Calculated properties

crystal, case, theory, remark, Arrhenius E_a of the reaction from the adsorbed state at 250 °C [eV], log10 of the first-order pre-exponential factor for reaction of the adsorbed species in s⁻¹ at 250 °C, log10 of the rate constant from the adsorbed state in s⁻¹ at 250 °C, "lg(k_rev/s⁻¹), T = 250 °C", log10 of the probability of reaction per gas-surface collision at 250 °C
"hydroxylated monoclinic HfO2(-111), with 2.3 terminal OH and 2.3 bridging OH per nm²", "reaction O-H* + HfCp(NMe2)3 → O-Hf(C5H5)(NMe2)2* + HNMe2 (HfCp(NMe2)3 = (cyclopentadienyl)tris(dimethylamido)hafnium), 1.31 nm² cell, gas at 10 Pa", transition-state theory on r2SCAN+rVV10, this method missed its lab check on sticking probabilities; a lower path may exist, 0.11, 13.9, 12.9, 10.0, 0.0